| Crystal | Space group | Method | Result | measured |
|---|---|---|---|---|
| rhombohedral In2Ti5N3 | #166 | DFT-r2SCAN | ħω_p 2.9 eV; Fermi-surface rms of the electron group velocity 0.28 ×10⁶ m/s; density of states at the Fermi level for both spins 0.55 per eV per atom; EPC constant λ 0.53; electron–phonon transport coupling constant λtr 0.52; λtr-weighted median phonon energy 30 meV | - |
| antifluorite Li2Te | Fm-3m | DFT-r2SCAN | heat of formation -1.2 eV per atom | formation enthalpy = -355.64 kJ/mol (298.15 K) |